Crystal & Symmetry & Case & Functional & Remark & Result \\
\hline
ordered MnCoSi0.75Ge0.25 & Pm & - & r2SCAN & doubtful: the average over energy may be far from the value at the Fermi level itself, and can even change the other way & density of electronic states g(E) within roughly 0.4 eV on either side of the Fermi level 0.313 states/eV per atom \\
Ca2RuPt3Si4 & P-4m2 & neutral Ca antisite on the Si site (Ca_Si) (site 2 of 3), 40-atom cell & rMS-RPBEl & - & density of electronic states g(E) within roughly 0.4 eV on either side of the Fermi level 0.363 states/eV per atom \\
BiAlO3 & - & (100) film, about 8 Å thick (on the ordered crystal's own axes), with La for the outermost Bi & HSE06 & - & electron affinity χ 2.37 eV \\
Ru3CoAl4(100) surface & I4/mmm & 4.2 Å film & vdW-DF-cx & doubtful: it includes the strain energy of another functional's geometry & surface energy γ 2.86 J m-2 \\
ordered CdSn0.5Si0.5P2(100) surface & I-4 & 11.5 Å film & HISS & - & computed direct band gap 1.712 eV \\
Cs2CuMnI3Cl3 & Fmm2 & - & r2SCAN+rVV10 & doubtful: the cell and its end members may not have kept one structure & enthalpy of mixing ΔH_mix from the I4/mmm end members Cs2CuMnCl6 and Cs2CuMnI6 21.60 meV per atom \\
Fe2Co8Ni5Pd & Cm & - & PET-OMat-S (machine-learned potential) & - & ΔH_f 0.02 eV atom⁻¹ \\
Lu5Ga3O & Fmmm & neutral Lu vacancy (4-fold site), 36-atom cell & r2SCAN+rVV10 & - & density of electronic states g(E) within roughly 0.4 eV on either side of the Fermi level 0.450 states/eV per atom \\
BaPdZn2(001) surface & Cmcm & 3.8 Å film & r2SCAN & - & surface energy γ 0.72 J m-2 \\
K2Ti2O5 & C2/m & - & r2SCAN & - & lattice constant a 11.37 Å; lattice parameter b 3.783 Å; c lattice constant 6.617 Å \\
CdZn5S6 & R3 & neutral Li interstitial (Li_i), 24-atom cell, from the pure elements & r2SCAN+rVV10 & - & energy of formation 1.14 eV \\
LaPdGe2 & Cmcm & - & PBEsol & - & density of electronic states g(E) within roughly 0.2 eV on either side of the Fermi level 0.395 states/eV per atom; G_VRH 43.40 GPa; polycrystalline Young's modulus (Hill) 113.9 GPa; polycrystalline Poisson's ratio ν (Hill average) 0.312; polycrystalline longitudinal sound velocity 4.492 km s⁻¹; transverse sound velocity v_t of the polycrystalline aggregate 2.346 km s⁻¹ \\
A15 V3Sn & Pm-3n & Sn-site Cr (Cr_Sn), 1 in 8 & PBEsol & - & density of electronic states g(E) within roughly 0.4 eV on either side of the Fermi level 1.253 states/eV per atom \\
Ti2TaMo6(100) surface & C2/m & 7.7 Å film & HISS & doubtful: it includes the strain energy of another functional's geometry & surface energy γ 3.22 J m-2 \\
Os5Ru4As6 & R3 & - & HSE06 & doubtful: it includes the strain energy of another functional's geometry & enthalpy of mixing ΔH_mix from the P-3m1 end members Ru3As2 and Os3As2 -0.664 meV per atom \\
Ba8Bi5Se & I-4 & - & LDA & - & density of electronic states g(E) within roughly 0.4 eV on either side of the Fermi level 0.696 states/eV per atom \\
δ-Al3Ni2 & - & Ni-site Zn (Zn_Ni), 1 in 12 & PBEsol & - & energy of substitution 1.35 eV \\
Nb4InC2P(11-20) surface & P-6m2 & 8.0 Å film & PBEsol & - & work function φ 3.82 eV \\
Ba3Sr3AgZn2 & P31m & neutral vacancy on the Sr sublattice (V_Sr), 27-atom cell, from the pure elements & HSE06 & doubtful: it includes the strain energy of another functional's geometry & energy of formation 0.48 eV \\
Si8C7Ge & F-43m & neutral C self-interstitial (C_i), 64-atom cell, from the pure elements & mBEEF & doubtful: it includes the strain energy of another functional's geometry & energy of formation 3.94 eV \\
Cs3AuGe4(100) surface & Pmmn & 17.8 Å film & r2SCAN & - & IP 2.55 eV \\
MoAl5 & P6_322 & Al-site Be (Be_Al) (site 1 of 3), 1 in 40 & r2SCAN+SOC & - & density of electronic states g(E) within roughly 0.4 eV on either side of the Fermi level 0.187 states/eV per atom \\
Cr2Fe5 & I4/mmm & - & r2SCAN & - & magnetic moment per atom 1.66 μB/atom \\
AuI & C2/m & sheet, 1 layer & MS0 & - & electron affinity χ 3.22 eV \\